Calculated properties

## superlattice of alternating rutile TiO2 and HfO2 layers in the (100) orientation, 3 and 3 cation planes in turn, stress-free, space group P2, the ideal rutile cell's axes
LDA results
remark: the same calculation in PBEsol on the r2SCAN+rVV10 structure missed its lab check
aa component of the electronic dielectric tensor: 5.66
electronic dielectric constant ε_∞ along b: 5.83
ε^∞_cc: 6.22

## gaseous HfCl3(NHMe2), name: trichloro(dimethylamine)hafnium
ωB97M-V//ωB97X-D3(BJ) results
remark: not checked against measurements
adiabatic ionisation energy: 5.56 eV